When interstitial Fe in amorphous HfO2 (mean over cells' lowest sites) is calculated with PBEsol on r2SCAN geometries (remark: not checked against measurements; a learned potential made the glass; charge or spin leaves the guest in some cells; this method may prefer other sites), the (0/-) level relative to the valence band maximum is 3.40 eV.
We ran DD-r2SCAN on C on N's site next to a vacancy of N in β-Si3N4 in P63/m (on the N site with 3 Si neighbours at a mean 1.73 Å and the N site with 3 Si neighbours at a mean 1.74 Å, net spin 1 μB at charge +1 and 0 μB at charge 0, in a metastable form at charge +1) (remark: one charge is never the lowest (negative U)) and found that its (+/0) level relative to the valence band maximum is 1.60 eV and its (+/0) level's depth below the conduction band minimum is 5.35 eV.
We ran r2SCAN on the Y(Al)-Si(Al) associate in wurtzite aluminum nitride (in its lowest form at each charge) (remark: not checked against measurements) and found that its (+/0) level relative to the valence band maximum is 4.58 eV, its pressure derivative of the (+1/0) level position above the valence-band maximum is 10 meV/GPa and its pressure coefficient of EC − ε(+1/0) is 32 meV/GPa.
We ran HSEsol on the V(C)-Be(C) associate in diamond (carbon) (in its lowest form at each charge) and found that its (0/-) level relative to the valence band maximum is 2.01 eV, its pressure derivative of the (0/-1) level position above the valence-band maximum is 4 meV/GPa and its pressure coefficient of EC − ε(0/-1) is 2 meV/GPa.